| Crystal | System | Functional | Remark | Result |
|---|---|---|---|---|
| rearranged form of bare β-Si3N4(0001), after replacing 4.0 N per nm² by 3 Cl each | reaction N(surface) + 3 HCl(g) → 3 Cl(surface) + NH3(g), 1.50 nm² cell | rev-vdW-DF2//r2SCAN+rVV10 | not checked against measurements; a rebuilt layer, which a real surface needn't reach; its edge-sharing tetrahedra may be unusually reactive | average reaction energy from zero to this coverage -3.45 eV; average ΔE of reaction over the coverage range from 2.7 per nm² to the present coverage -0.58 eV |
| InGaZnO4 in the amorphous state | O atom (bonded to 1 In, 1 Ga and 2 Zn; 2.97 Å from the defect) at an O vacancy (charge 0; the missing O was bonded to 3 In and 1 Zn; nearest metals Zn at 1.6 Å, In at 2.0 Å, In at 2.3 Å, In at 2.5 Å and Zn at 3.0 Å) | HSE06 on r2SCAN geometries | such values missed their lab check; a learned potential made the glass | C_Q (e²qQ/h) of ¹⁷O 4.12 MHz |